Simulation summary

Formula; Space group; Case; Theory; Remark; Result
(-111) facet of monoclinic HfO2 hydroxylated to 2.3 terminal and 2.3 bridging OH sites per nm²; -; "band of the wag of CH2 bonded to C and Ga (mixed with the rock of CH3 bonded to C; 2 modes per cell) at the reacting site after the step O-H* + GaEt3 → O-GaEt2* + C2H6, 1.3 nm² supercell"; GGA-PBEsol; "such values missed their lab check in r2SCAN+rVV10; the product may have lower forms"; harmonic vibrational frequency (intensity-weighted average) 1171 cm-1
HfZrO4; Pc; vacancy of O next to interstitial H, on the O site with 1 Hf + 2 Zr neighbours at a mean 2.11 Å, net spin 0 μB at charge -1 and 1 μB at charge -2, in a metastable form at charge -1; HISS; such values missed their lab check; vertical electron photoionization energy of the defect in charge state -2 1.76 eV